| Compound | System | Theory | Remark | Result |
|---|---|---|---|---|
| a free-standing (010) film of 8 cation layers cut from polar orthorhombic (Pmn21) HfO2 | indexed on a 3.4 × 5.1 × 3.8 Å cell, bare | r2SCAN+rVV10 | not checked against measurements; it may have no barrier to the lower form; only metastable | CN_eff (cation layer 1 from the surface, two-face average) 5.05; CN_eff (cation layer 2 from the surface, two-face average) 6.15; CN_eff (cation layer 3 from the surface, two-face average) 6.55; CN_eff (cation layer 4 from the surface, two-face average) 6.6 |
| a free-standing (111) film of 5 cation layers cut from monoclinic (P21/c) ZrO2 | with 1 NH3 taken up on each face per 49 Å² cell | r2SCAN+rVV10 | not checked against measurements | CN_eff (cation layer 1 from the surface, two-face average) 5.8; CN_eff (cation layer 2 from the surface, two-face average) 6.6; CN_eff (cation layer 3 from the surface, two-face average) 6.7 |
| freestanding (111)-oriented Hf0.5Zr0.5O2 thin film 2 cation layers thick, cut from the ferroelectric orthorhombic Pca2_1 phase | 1 O²⁻ per 91 Å² in excess on the positive surface with an equal deficit on the negative surface, 1×2 cell, Hf and Zr occupying alternate planes, polar along c | r2SCAN+rVV10 | not checked against measurements; it may have no barrier to the lower form; only metastable | layer-resolved ECoN, cation layer 1 from the positive (P+) polar surface 5.5; layer-resolved ECoN, cation layer 2 from the positive (P+) polar surface 5.4 |